At the r2SCAN level, YMg₂Au (F4̄3m) shows a g(E_F) of 0.41 per eV per atom.
At the r2SCAN level, TaNbSe₃ (P2₁/m) shows a g(E_F) of 0.32 per eV per atom.